Computed values

the calcium magnesium nitride Ca8MgN4 [I4/m] was studied in r²SCAN, where its interstitial electron count per f.u. equals 0.22.
Within r²SCAN, SrCu5Al7 intermetallic [Imm2] is found to have an interstitial electron count per f.u. of 0.11.
Within r²SCAN, PrMg12 [I4/mmm] is found to have an interstitial electron count per f.u. of 8.43.
Within r²SCAN, Ca5Sn2Sb [I4/mcm] is found to have an interstitial electron count per f.u. of 0.37.